DFT (r2SCAN) predicts that YTh3P4 in Pm-3m has a states at the Fermi level per eV per atom of its element (Y 4d) of 0.50, a states at the Fermi level per eV per atom of its element (Th 6d) of 0.56, a states at the Fermi level per eV per atom of its element (Th 5f) of 0.31 and a states at the Fermi level per eV per atom of its element (P 3p) of 0.081.
DFT (r2SCAN) predicts that Ba2Pt5Si4 in C2/m has a states at the Fermi level per eV per atom of its element (Ba 5d) of 0.48, a states at the Fermi level per eV per atom of its element (Pt 5d) of 0.29 and a states at the Fermi level per eV per atom of its element (Si 3p) of 0.46.
DFT (r2SCAN) gives MnRh3Pt in P21/m a states at the Fermi level per eV per atom of its element (Mn 3d) of 0.45, a states at the Fermi level per eV per atom of its element (Rh 4d) of 1.33 and a states at the Fermi level per eV per atom of its element (Pt 5d) of 0.70.
r2SCAN+rVV10 predicts that Sr4As2N in I4/mmm has a states at the Fermi level per eV per atom of its element (Sr 4d) of 0.13, a states at the Fermi level per eV per atom of its element (As 4s) of 0.003, a states at the Fermi level per eV per atom of its element (As 4p) of 0.93 and a states at the Fermi level per eV per atom of its element (N 2p) of 0.85.
DFT (r2SCAN) predicts that ZrAgAl in Cmcm has a states at the Fermi level per eV per atom of its element (Zr 4d) of 0.91, a states at the Fermi level per eV per atom of its element (Ag 4d) of 0.046 and a states at the Fermi level per eV per atom of its element (Al 3p) of 0.13.
DFT (r2SCAN) gives Ti4PN2 in Cmcm a states at the Fermi level per eV per atom of its element (Ti 3d) of 0.93, a states at the Fermi level per eV per atom of its element (P 3p) of 0.078 and a states at the Fermi level per eV per atom of its element (N 2p) of 0.076.
DFT (r2SCAN) gives Sc2NSe in R-3m a states at the Fermi level per eV per atom of its element (Sc 3d) of 0.74, a states at the Fermi level per eV per atom of its element (N 2p) of 0.059 and a states at the Fermi level per eV per atom of its element (Se 4p) of 0.083.
DFT (r2SCAN) gives V14CrIr in Cmmm a states at the Fermi level per eV per atom of its element (V 3d) of 1.08, a states at the Fermi level per eV per atom of its element (Cr 3d) of 0.86 and a states at the Fermi level per eV per atom of its element (Ir 5d) of 0.22.
DFT (r2SCAN) predicts that LaPd2Cu in Pnma has a states at the Fermi level per eV per atom of its element (La 5d) of 0.54, a states at the Fermi level per eV per atom of its element (La 4f) of 0.046, a states at the Fermi level per eV per atom of its element (Pd 4d) of 0.11 and a states at the Fermi level per eV per atom of its element (Cu 3d) of 0.088.
DFT (r2SCAN) predicts that YAu4Al2 in Pnma has a states at the Fermi level per eV per atom of its element (Y 4d) of 0.81, a states at the Fermi level per eV per atom of its element (Au 5d) of 0.088 and a states at the Fermi level per eV per atom of its element (Al 3p) of 0.50.
r2SCAN+rVV10 gives BaSr3Pt in Cmc2_1 a states at the Fermi level per eV per atom of its element (Ba 5d) of 0.93, a states at the Fermi level per eV per atom of its element (Sr 4d) of 0.47 and a states at the Fermi level per eV per atom of its element (Pt 5d) of 0.041.
DFT (r2SCAN) predicts that SrZnGa3 in I-4m2 has a states at the Fermi level per eV per atom of its element (Sr 4d) of 0.25, a states at the Fermi level per eV per atom of its element (Zn 3d) of 0.011, a states at the Fermi level per eV per atom of its element (Ga 4s) of 0.022 and a states at the Fermi level per eV per atom of its element (Ga 4p) of 0.25.